Computed values

PET-MAD-S 1.6 (machine-learned potential) predicts that neutral Zr on the Nb site in NbZr4N4 (I4/m, no. 87) (36-atom host supercell, chemical potentials taken from the elemental phases) has a defect formation energy of -0.99 eV.